Calculated properties

| Compound | Method | Remark | Barrier along the proposed path, relative to the adsorbed reactant [eV] |
|---|---|---|---|
| the reaction Ru(cyclo[CCHCHCHCH])* → Ru* + cyclo[CCHCHCHCH]* on Al/Ru-terminated RuAl(110) | rev-vdW-DF2 | this method missed its lab check; an adsorbate's ring lies on the surface, and has nearly left its metal; no saddle, and the path may rise further | 1.64 |